First-principles data

We ran vdW-DF on a (110) film of LaYRuCu (about 7 Å thick, with Ag for the outermost Cu) and found that its electron work function is 2.78 eV.